DFT-HSE06 predicts that Ca₂SnO₄ [Pbam, no. 55] has a high-frequency dielectric constant of 3.49, an index of refraction of 1.87, a Δn of 0.056, a below-gap reflectance of 0.092 and an electronic dipole polarizability of 9.87 Å³ per formula unit. DFT-HSE06 gives TlFeBr₃ [Pnma, no. 62] a high-frequency dielectric constant of 4.57, an index of refraction of 2.14, a Δn of 0.015, a below-gap reflectance of 0.132 and an electronic dipole polarizability of 17.9 Å³ per formula unit. DFT-r2SCAN predicts that Ca₂Te₂O₇ [Cm, no. 8] has a high-frequency dielectric constant of 3.70, an ionic part of the relative permittivity of 15.5, an index of refraction of 1.92, a Δn of 0.214, a below-gap reflectance of 0.100 and an electronic dipole polarizability of 18.0 Å³ per formula unit. DFT-r2SCAN predicts that SrHfGeO5 [C2/c] has a high-frequency dielectric constant of 3.51, an ionic part of the relative permittivity of 12.5, an index of refraction of 1.87, a Δn of 0.067, a below-gap reflectance of 0.092 and an electronic dipole polarizability of 12.2 Å³ per formula unit. DFT-r2SCAN gives Ag₂CdSiO₄ [I-4, no. 82] a high-frequency dielectric constant of 4.49, an ionic part of the relative permittivity of 26.2, an index of refraction of 2.12, a Δn of 0.039, a below-gap reflectance of 0.129 and an electronic dipole polarizability of 13.6 Å³ per formula unit. DFT-HSE06 gives Ba4WN4Cl2 [P21/m] a high-frequency dielectric constant of 3.89, an index of refraction of 1.97, a Δn of 0.099, a below-gap reflectance of 0.107 and an electronic dipole polarizability of 31.9 Å³ per formula unit. DFT-HSE06 gives NaLiNi(PO₄)F [P2₁/c, no. 14] a high-frequency dielectric constant of 2.58, an index of refraction of 1.61, a Δn of 0.028, a below-gap reflectance of 0.054 and an electronic dipole polarizability of 7.83 Å³ per formula unit. DFT-HSE06 predicts that wolframite-type ScTaO₄ has a high-frequency dielectric constant of 4.32, an index of refraction of 2.08, a Δn of 0.089, a below-gap reflectance of 0.123 and an electronic dipole polarizability of 8.76 Å³ per formula unit. DFT-HSE06 gives Rb₄PbO₄ [P-1, no. 2] a high-frequency dielectric constant of 2.88, an index of refraction of 1.70, a Δn of 0.039, a below-gap reflectance of 0.067 and an electronic dipole polarizability of 19.4 Å³ per formula unit. DFT-HSE06 predicts that CsErZnTe₃ [Cmcm, no. 63] has a high-frequency dielectric constant of 5.91, an index of refraction of 2.43, a Δn of 0.385, a below-gap reflectance of 0.174 and an electronic dipole polarizability of 31.2 Å³ per formula unit. r2SCAN+U and HSE06 gives angelellite (Fe4O3(AsO4)2) [P-1] a high-frequency dielectric constant of 4.46, an ionic part of the relative permittivity of 9.51, an index of refraction of 2.11, a Δn of 0.162, a below-gap reflectance of 0.128 and an electronic dipole polarizability of 24.4 Å³ per formula unit. As measured, Fe4O3(AsO4)2 (P-1) has a refractive index of 2.2 (angelellite, at 589 nm). r2SCAN and r2SCAN+rVV10 predicts that AgAuAl₂Te₄ [I-42m, no. 121] has a high-frequency dielectric constant of 8.89, an ionic part of the relative permittivity of 2.46, an index of refraction of 2.98, a Δn of 0.102, a below-gap reflectance of 0.248 and an electronic dipole polarizability of 41.4 Å³ per formula unit.